r2SCAN meta-GGA predicts that Ga3Al2AsP3Sb (space group C2) has an energy of mixing from Ga3Al2P4Sb and Ga3Al2As4Sb in the Imm2 structure of 2.819 meV/atom.